Simulation summary

[HSE06+rVV10 on r2SCAN+rVV10 geometries] one Mo atom on free-standing monolayer 1H-WS2 with two S vacancies, one in each face and as close as they can be (remark: not checked against measurements; assumes that the spin changes freely): energy barrier for passing through the monolayer from the landing site = 3.44 eV
[transition-state theory on rev-vdW-DF2//r2SCAN+rVV10] amorphous SiO2 with 4.1 OH per nm², etch step (*O)3Si(OH) + HF(g) → (*O)2SiF(OH) + *OH (HF breaking the Si-O back bond), at a site where one Si atom starts bonded to O at 1.59, O at 1.61, O at 1.64, O at 1.65 Å, 1.45 nm² cell (remark: r2SCAN+rVV10 missed its lab check on barriers; a higher saddle may lie on the way; one patch of a glass that a learned potential made; one site of one small amorphous model; the surface is metastable, as it has a lower form): log10 of the gas-surface reaction rate per open site in s⁻¹ at 1 Torr and 250 °C, gas phase as the initial state = -4.2, log10 of the gas-surface reaction rate per open site in s⁻¹ at 1 Torr and 600 °C, gas phase as the initial state = -1.6, log10(k/s⁻¹) from the adsorbed state at 25 °C = -9.7, log10(k/s⁻¹) from the adsorbed state at 250 °C = -0.1, log10(k/s⁻¹) from the adsorbed state at 600 °C = 5.1
[HSE06 ΔSCF on r2SCAN geometries] a-InGaZnO (In:Ga:Zn = 3:1:1), O atom (of a hydroxyl; neighbours In at 2.20 Å (which has 5 O), In at 2.21 Å (6 O), In at 2.38 Å (6 O); H at 1.009 Å; 1.01 Å from the defect) at interstitial H (charge +1; as a hydroxyl; nearest metals In at 2.6 Å, In at 2.6 Å, In at 2.8 Å, In at 2.9 Å and In at 3.1 Å) (remark: a learned potential made the glass; without the cell's charged background, about 0.2 eV higher per unit of positive charge): core-electron binding energy shift ΔCEBE of O 1s from the O mean in the defect-free film = 1.56 eV
[collision-limit rate theory on PBE0-D3(BJ)//ωB97X-D3(BJ)] homogeneous gas reaction in which ZrF4 and Al(CH3)3 swap ligands to yield Zr(CH3)F3 and Al(CH3)2F (remark: not checked against measurements; no saddle was found, and the real rate may be far lower; the pair may be trapped as a complex): log10 of an upper limit on the rate constant (cm³ molecule⁻¹ s⁻¹) at 100 °C in the high-pressure limit = -10.7, log10 of an upper limit on the rate constant (cm³ molecule⁻¹ s⁻¹) at 200 °C in the high-pressure limit = -10.2, log10 of an upper limit on the rate constant (cm³ molecule⁻¹ s⁻¹) at 300 °C in the high-pressure limit = -9.9, log10 of an upper limit on the rate constant (cm³ molecule⁻¹ s⁻¹) at 400 °C in the high-pressure limit = -9.7